DFT results

Q: What does DFT (r2SCAN) give for YTiSbO6 (P312)?
A: The rms displacement at 298 K (O, c) is 0.080 Å and the rms displacement at 298 K (O, perpendicular to c) is 0.076 Å.

Q: What does r²SCAN+U give for BaMn(AsO4)2 (C2/m)?
A: The energy above hull is 3 meV/atom and the density is 4.65 g/cm³.

Q: What does DFT (r2SCAN) give for LaVN3 (P1)?
A: The strongest infrared line is 647 cm-1, the strongest infrared line's intensity is 1245 km/mol, the total infrared intensity is 8447 km/mol and the highest polar longitudinal frequency is 957 cm-1.

Q: What does PBEsol + spin-orbit coupling give for intermetallic Sr2IrPt3Al4 (P-4m2)?
A: The superconducting temperature at other mu star (0.10) is 0.16 K and the superconducting temperature at other mu star (0.16) is 0.00 K.

Task: estimate the DFT (r2SCAN) result for N-phase sodium niobium oxide (remark: signs depend on the cell's orientation).
Answer: Pockels coefficient (r33) 34.3 pm/V, Pockels coefficient (r51) 26.9 pm/V, Pockels coefficient (r13) 16.1 pm/V and Pockels coefficient (r22) 10.5 pm/V

Q: What does DFT (r2SCAN) give for ZnBeGe2N4 (I-4)?
A: The mean longitudinal polar phonon is 96 meV.

Task: estimate the HSE06 + spin-orbit coupling result for zinc blende boron phosphide.
Answer: undoped Seebeck coefficient with scattering by density of states (900 K) 72 μV/K

Q: What does r²SCAN and r²SCAN+rVV10 give for SrCl2·6H2O (P321) (remark: signs depend on the cell's orientation)?
A: The ions' part of the Pockels coefficient (r11) is -0.63 pm/V and the ions' part of the Pockels coefficient (r41) is 0.67 pm/V.

Task: estimate the DFT (r2SCAN) result for palladium(II,IV) fluoride (P321) (temp. 300 K).
Answer: frequency below which heat is carried in 100 nm grains (50%) 48 cm-1 and frequency below which heat is carried in 100 nm grains (90%) 144 cm-1

Q: What does DFT (r2SCAN) give for LaCuW2O8 (P-1)?
A: The isochoric specific heat at 298 K is 0.327 J/(g K).

Task: estimate the r²SCAN+rVV10 and r²SCAN result for calcium magnesium antimonide (Ca2MgSb2) (Cmc2_1) (remark: signs depend on the cell's orientation).
Answer: piezoelectric strain coefficient (d15) 0.3 pC/N, piezoelectric strain coefficient (d24) -7.3 pC/N, piezoelectric strain coefficient (d31) -4.6 pC/N, piezoelectric strain coefficient (d32) -21.0 pC/N and piezoelectric strain coefficient (d33) 48.0 pC/N

Q: What does DFT (r2SCAN) give for YScCF2 (P3m1) (remark: signs depend on the cell's orientation)?
A: The piezoelectric strain coefficient (d15) is 1.1 pC/N, the piezoelectric strain coefficient (d22) is -6.4 pC/N, the piezoelectric strain coefficient (d31) is -0.2 pC/N and the piezoelectric strain coefficient (d33) is -2.4 pC/N.